| Compound | Symmetry | System | Theory | Result |
|---|---|---|---|---|
| TaMoN | P4/nmm | Se substituting for N, 25% Se | mBEEF | density of states within about 0.4 eV of the Fermi level 0.300 states/eV per atom |
| InMgSc6 | P4/mmm | Ta_Sc (next to 2 In, 2 Mg and 8 Sc), 1 in every 24 substituted | DFT-r2SCAN | density of states within about 0.4 eV of the Fermi level 1.299 states/eV per atom |
| HfMn4V | F-43m | neutral Hf_V, simulation box of 24 atoms | DFT-PBEsol | density of states within about 0.4 eV of the Fermi level 1.387 states/eV per atom; spin polarisation near the Fermi level 8.77 %; net spin moment of the cell 7.968 μB; largest spin moment on one atom 0.586 μB |
| L12 AgPt3 | - | Li_Pt, dopant: Li, 8.33% | DFT-PBEsol | density of states within about 0.4 eV of the Fermi level 0.861 states/eV per atom |
| GaSc3Zn2 | P4/mmm | neutral H_i, simulation box of 24 atoms | HISS | density of states within about 0.4 eV of the Fermi level 0.417 states/eV per atom |
| BaGa6Ir | P4/mmm | neutral Ga_Ir, simulation box of 32 atoms | BEEF-vdW | density of states within about 0.4 eV of the Fermi level 0.350 states/eV per atom |
| CuLa2Pd2 | C2/m | - | TM | density of states within about 0.4 eV of the Fermi level 0.758 states/eV per atom |
| alpha-MoB2 | P6/mmm | Ga substituting for Mo, 1 in 8 | DFT (LDA) | density of states within about 0.4 eV of the Fermi level 0.474 states/eV per atom |
| CuSi3Sr | I4mm | Ge_Si (5-fold site), 1 in every 27 substituted | vdW-DF2 | density of states within about 0.4 eV of the Fermi level 0.262 states/eV per atom |
| Bi3Ge4InTe10 | Pm | neutral V_Te (site 5 of 10), simulation box of 36 atoms | DFT-HSE06 | density of states within about 0.4 eV of the Fermi level 0.190 states/eV per atom |
| Mo4Si10V | I4/mmm | As_Si (site 1 of 5), dopant: As, 10% | DFT (LDA) | density of states within about 0.4 eV of the Fermi level 0.185 states/eV per atom |
| AuPd7 | Fm-3m | Co_Pd (next to 2 Au and 10 Pd), 1 in every 28 substituted | r2SCAN+rVV10 | density of states within about 0.4 eV of the Fermi level 1.191 states/eV per atom; spin polarisation near the Fermi level -31.14 %; net spin moment of the cell 11.91 μB; largest spin moment on one atom 2.389 μB |
| Fe3Ni4PdPt4 | Pm | neutral Pt_Fe (next to 5 Ni and 7 Pt), simulation box of 24 atoms | DFT-PBEsol | density of states within about 0.4 eV of the Fermi level 0.973 states/eV per atom; spin polarisation near the Fermi level -37.39 %; net spin moment of the cell 23.92 μB; largest spin moment on one atom 3.091 μB |
| V5W2Cr | I4/mmm | Ni substituting for Cr, 1 in 4 | DFT-r2SCAN | density of states within about 0.4 eV of the Fermi level 1.008 states/eV per atom |
| Co3TaTi2 | Imma | - | DFT-PBEsol | density of states within about 0.4 eV of the Fermi level 0.881 states/eV per atom; shear modulus (Hill average) 70.74 GPa; Young's modulus (Hill average) 191.0 GPa; Poisson's ratio (Hill average) 0.350; longitudinal speed of sound in a polycrystal 5.612 km/s; transverse speed of sound in a polycrystal 2.694 km/s |
| ClGa4La3 | I4/mcm | Se_Cl, 1 in every 4 substituted | optPBE-vdW | density of states within about 0.4 eV of the Fermi level 0.407 states/eV per atom |